First-principles data

1. amorphous indium-gallium oxide (1:5 In:Ga), O atom (bonded to 2 In and 1 Ga; to 2 In and 2 Ga without the defect; 2.38 Å from the defect) at an O vacancy holding one H (charge +1; as H on metal; the missing O was bonded to 3 Ga; nearest metals Ga at 2.0 Å, Ga at 2.1 Å, Ga at 2.2 Å, In at 3.5 Å and In at 3.7 Å): LAK on r2SCAN geometries (remark: such values missed their lab check; a learned potential made the glass) ¹⁷O NMR quadrupolar coupling parameter C_Q -5.27 MHz
2. O vacancy near the interface of La-doped HfO2/SiO2 on Si(001), 4.8 Å into the amorphous HfO2 from interface 2, the first interface of SiO2 with HfO2, total charge 0, reaction: the O vacancy + H2 → 2 H on its cations: r²SCAN (remark: one path at one site in one model; the reactants have a lower arrangement; not checked against measurements) initial-state energy relative to the isolated neutral site and gas-phase H2 0.05 eV
3. IrO2 in P42/mnm, interstitial C, most stable site, C taken from diamond: PBEsol on rescaled r2SCAN geometries (remark: not checked against measurements) energy of solution ΔE_sol (ZPE not included) 3.80 eV
4. a single Al adatom on Pt(111) under 1.5% of biaxial compression: transition-state theory on r2SCAN+rVV10 (remark: not checked against measurements; the program warned about an electronic state) jump rate per path along the easiest diffusion direction at 25 °C 3e+08 s⁻¹, jump rate per path along the easiest diffusion direction at 100 °C 2.1e+09 s⁻¹, jump rate per path along the easiest diffusion direction at 250 °C 1.9e+10 s⁻¹, jump rate per path along the easiest diffusion direction at 400 °C 6.5e+10 s⁻¹
5. TiN(111) capped by a complete NH layer at the positions of the next N layer, band of the bend of NH bonded to three Ti (mixed with the symmetric Ti-N stretch of NH bonded to three Ti; Ti-N stretch of NH bonded to three Ti; the 2nd highest in wavenumber of 3 such; 10 modes per cell), 0.9 nm² surface cell: GGA-PBEsol (remark: such values missed their lab check in r2SCAN+rVV10; an idealized termination; less sure, as it couples to atoms that were held) intensity-weighted centroid of the harmonic frequencies 612 cm⁻¹
6. SiH(NMe2)3 adsorbed on Si(100)-(2×1), with one F on each dimer atom, molecular adsorption, coverage 0.85 nm⁻²: r2SCAN+rVV10 energy cost of deforming the surface to its adsorbed geometry 0.06 eV, E(adsorbate in adsorbed geometry) − E(relaxed free adsorbate) 0.06 eV, E_int between the deformed adsorbate and surface -0.70 eV, non-local van der Waals contribution to the adsorption energy -0.45 eV
7. amorphous indium-gallium oxide (3:1 In:Ga), O atom (bonded to 3 In; to 4 In without the defect; 2.63 Å from the defect) at an O vacancy (charge 0; the missing O was bonded to 4 In; nearest metals In at 1.7 Å, In at 2.2 Å, In at 2.4 Å, In at 2.8 Å and In at 3.3 Å): HSE06 on r2SCAN geometries (remark: such values missed their lab check; a learned potential made the glass; it may ionize in a larger cell) ¹⁷O NMR quadrupolar coupling parameter C_Q -2.29 MHz
8. bare RuAl(110), ordered monolayer of the thiol C11H24S (R-SH → RS* + ½ H2, R = undecyl), 3.19 molecules per nm², 2 per cell: optB88-vdW on rev-vdW-DF2 geometries (remark: this kind of calculation missed its lab check; r2SCAN+rVV10's magnetism here may be an artefact; such changes were mostly too negative; noisy by about 0.05 eV) change in work function after coating (Δφ) -1.01 eV